First-principles data

Formula, Space group, Method, Remark, Heat of formation [eV atom⁻¹]
Rb₅PBr₂, "P4/mmm, No. 123", PBE+D3, doubtful: it includes the strain energy of another functional's geometry, -0.9